Simulation summary

niobium diboride (NbB<sub>2</sub>) (space group P6/mmm), vacancy-mediated migration of osmium, on Nb's site, paired with a vacancy of Nb; optB86b-vdW on r2SCAN geometries (remark: the same calculation in r2SCAN missed its lab check); diffusion activation energy at constant vacancy concentration: 4.51 eV
the reaction Al(CH3)Cl* → Al(CH3)* + Cl* on Rh(100); rev-vdW-DF2 (remark: this method puts whole depositions too far uphill); reaction energy at infinite separation of the adsorbed species: -0.58 eV
amorphous SiO2 with 4.1 F per nm², etch step (*O)SiF3 + H2O(g) → *OH + SiF3(OH)(g) (H2O breaking the last Si-O back bond; once the site has reacted with 2 HF), at the Si that starts bonded to F at 1.56, F at 1.57, F at 1.57 and O at 1.60 Å, whose 1.60 Å bond breaks, 1.45 nm² cell; r2SCAN+rVV10 (remark: not checked against measurements; one patch of a glass that a learned potential made; one site of one small amorphous model; the surface is metastable, as it has a lower form); ΔE<sub>ads</sub> prior to reaction (< 0 when bound): -0.59 eV; reaction energy from separated reactants to separated products: 0.31 eV; energy of reaction from infinitely separated reactants to surface-bound products prior to desorption: -0.29 eV; desorption energy E<sub>des</sub> of the volatile product: 0.60 eV
indium monoarsenide (InAs), tungsten-on-indium substitution (W<sub>In</sub>), charge +1, 2 unpaired electrons, no free-carrier scattering, 1e20 defects/cm³; HSE06 (partly with r2SCAN force constants) + T-matrix and Boltzmann transport (remark: the same calculation in r2SCAN missed its lab check on dopants that give free carriers; leaves out scattering by the defect's spin or reorientation); mean phonon-defect scattering rate at 0.5 THz (mass perturbation only): 0.022 ns⁻¹; mean phonon-defect scattering rate at 1 THz (mass perturbation only): 0.84 ns⁻¹; mean phonon-defect scattering rate at 1.5 THz (mass perturbation only): 19 ns⁻¹; mean phonon-defect scattering rate at 2 THz (mass perturbation only): 8.6 ns⁻¹